Calculated properties

Q: What does GAM give for MgI2 (space group P3m1) (remark: doubtful: it includes the strain energy of another functional's geometry)?
A: The heat of formation is -0.9 eV/atom.
When MgI2 (P-3m1) is measured, the formation enthalpy is -86.8 kcal/mol (298 K).

Task: estimate the r2SCAN result for BaZnIn (space group C2/m) (remark: doubtful: it includes the strain energy of another functional's geometry).
Answer: heat of formation -0.4 eV/atom

Q: What does r2SCAN+rVV10 give for TiV4Cr (space group C2/m)?
A: The heat of formation is 0.1 eV/atom.

Task: estimate the BLYP result for BiTeS (space group C2/m) (remark: doubtful: it includes the strain energy of another functional's geometry).
Answer: heat of formation -0.1 eV/atom

Q: What does r2SCAN+SOC give for ZrSc3 (space group P-6m2) (remark: doubtful: it includes the strain energy of another functional's geometry)?
A: The heat of formation is 0.0 eV/atom.

Q: What does MACE-MPA-0 (machine-learned potential) give for Pd18W2Mg3Li (space group I4mm)?
A: The heat of formation is -0.3 eV/atom.

Q: What does HSE06 give for Hg4BeSe5 (space group I-4)?
A: The heat of formation is -0.4 eV/atom.

Q: What does PBEsol give for In2ZnRh4Fe (space group P4/mmm)?
A: The heat of formation is -0.3 eV/atom.

Q: What does MACE-MPA-0 (machine-learned potential) give for In2BiLaO6 (space group Pmn21)?
A: The heat of formation is -2.1 eV/atom.

Q: What does LDA give for MnCoS2 (space group P-4m2) (remark: doubtful: it includes the strain energy of another functional's geometry)?
A: The heat of formation is -0.7 eV/atom.

Task: estimate the PBEsol result for BiBa2As5 (space group Cm).
Answer: heat of formation -0.6 eV/atom

Q: What does PBEsol give for Th2PAsO (space group P2/m)?
A: The heat of formation is -1.9 eV/atom.

Task: estimate the WC result for LaYLu4N6 (space group C2) (remark: doubtful: it includes the strain energy of another functional's geometry).
Answer: heat of formation -2.0 eV/atom

Q: What does r2SCAN give for Mg5In (space group Amm2)?
A: The heat of formation is -0.1 eV/atom.

Task: estimate the r2SCAN result for Tl2LaAcTe2Se2 (space group P2/m).
Answer: heat of formation -1.5 eV/atom

Task: estimate the r2SCAN-L result for BiPdMg2 (space group P4/mmm) (remark: doubtful: it includes the strain energy of another functional's geometry).
Answer: heat of formation -0.3 eV/atom